Q: What does PBEsol on HSE06 geometries give for B on N's site next to O on N's site in h-BN [P63/mmc] (at the measured lattice, charge 0, spin 1/2, about C1 symmetry, nucleus: B with 2 N at 1.45 Å and 1 B at 1.58 Å, 1.58 Å from the atom with the most spin)?
A: The isotropic component of the boron-11 hyperfine interaction is -11.7 MHz, the b(¹¹B) (A∥ = a + 2b) is 4.07 MHz, the e²qQ/h for ¹¹B is 4.20 MHz and the integrated spin magnetization in the atom's Voronoi volume is 0.074 electrons.